formula, system, method, remark, result
ZrCl2(0001) [R3m]/GeO2(100) [P4_2/mnm] stack, -, r2SCAN+rVV10 with HSE06 band edges, -, valence offset (film less substrate) 3.85 eV; conduction offset (film less substrate) 1.47 eV
BeS(100) [F-43m]/PtS(101) [P4_2/mmc], -, r2SCAN+rVV10, -, work of separation 0.71 J/m²; shortest distance across 2.11 Å; interface dipole 0.07 eV
interface between Hf(0001) and Li2O(111), -, r2SCAN+rVV10, -, spacing 2.57 Å
Bi12GeO20(110) [I23]/AlInAs2(112) [P-4m2] [zincblende (110)], -, r2SCAN+rVV10, -, work of separation 0.76 J/m²; shortest distance across 1.76 Å; interface dipole -1.29 eV
CoB(001) [Pnma]/LaYO3(110) [Pnma], -, r2SCAN+rVV10, -, shortest distance across 1.37 Å; interface dipole 2.63 eV
"crystalline RuZn on an a-Al2O3 substrate, with 4.5 interfacial O atoms per nm²", -, r2SCAN, a learned potential made the glass; this method failed its lab check, effective work function 5.425 eV
Ni3Sb in contact with 3C-SiC(100), -, r2SCAN with HSE06 band edges, this method failed its lab check, electron barrier 0.86 eV; hole barrier 1.36 eV
CdMgS (Cd content 68.75%)/GeSn (Sn content 9.375%) interface on a (110) Ge0.90625Sn0.09375 substrate, -, HSE06 + spin-orbit coupling, this method failed a lab check: barrier for electrons, electron barrier from the first layer into the second -0.015 eV
Pd3W on an a-ZrO2 substrate, -, r2SCAN, a learned potential made the glass; this method failed a lab check: effective work function on HfO₂, effective work function 4.557 eV
amorphous SiO2/largely crystalline HfO2 with an oxide layer of 50% Mo and 50% Tm, -, r2SCAN, a learned potential made the glass, threshold shift -0.023 V; added thickness 3.488 Å; energy per cation from its crystalline oxide -0.068 eV
Gd2Ti2O7(100) [Fd-3m]/CaSO4(010) [Cmcm] stack, -, r2SCAN+rVV10 with HSE06 band edges, 4f levels left out, valence offset (film less substrate) 1.70 eV; conduction offset (film less substrate) -2.02 eV
TiNi in contact with SiGe(110), -, r2SCAN with HSE06 band edges, this method failed its lab check, electron barrier 0.58 eV; hole barrier 0.46 eV
substitutional As on the Ge/Si site at the C49-TiSi2(010)/Si0.5Ge0.5(001) interface, 1.62×10¹⁴ cm⁻², HSE06, an idealized interface; the same calculation in r2SCAN failed its lab check, electron barrier 0.65 eV; hole barrier 0.28 eV
a-LaO1.09N0.27–GaN interface, -, r2SCAN, a learned potential made the glass, insulator density 5.848 g/cm³; insulator's optical permittivity 4.735
CaIn2P2(0001) [P6_3/mmc]/ScVO4(100) [I4_1/amd], -, r2SCAN+rVV10, -, work of separation 1.04 J/m²; shortest distance across 2.12 Å; interface dipole -0.91 eV
BaAg2(121) [Imma]/Zr2N2S(0001) [P6_3/mmc], -, r2SCAN+rVV10, -, shortest distance across 2.29 Å; interface dipole -1.48 eV
interface between Ni(001) and WO3(−101), -, r2SCAN+rVV10, this method failed a lab check: a work of adhesion's change between two substrates, work of separation 1.07 J/m²; work of adhesion (at most twice the metal's surface energy) 1.07 J/m²; contact angle 129 degrees
Ta3Nb on an a-ZrO2 substrate, -, r2SCAN, a learned potential made the glass; this method failed a lab check: effective work function on HfO₂, effective work function 3.928 eV
Ag(111) on NaCl(110) (rock salt structure), -, r2SCAN+rVV10, this method failed a lab check: a work of adhesion's change between two substrates, work of separation 0.46 J/m²; work of adhesion (at most twice the metal's surface energy) 0.46 J/m²; contact angle 129 degrees
largely disordered AlPt on an a-Al2O3 substrate, -, r2SCAN, a learned potential made the glass, work function of the parted electrode 4.397 eV; unrelaxed work of separation 2.692 J/m²
Pnma Ni3B(001) on R-3m NaHoS2(0001), -, r2SCAN+rVV10 with HSE06 band edges, this method failed a lab check: a barrier's change between two metals on one substrate; 4f levels left out, electron barrier 0.55 eV; hole barrier 2.56 eV
P4/mbm Nb3Si2(100) on F-43m HoAuSn(110), -, r2SCAN+rVV10, this method failed a lab check: work of separation, work of separation 2.95 J/m²
Be on amorphous ZrO2, -, r2SCAN, a learned potential made the glass; this method failed a lab check: effective work function on HfO₂, effective work function 3.706 eV
RhTa on amorphous Al2O3, -, r2SCAN, a learned potential made the glass, work function of the parted electrode 4.171 eV; unrelaxed work of separation 2.371 J/m²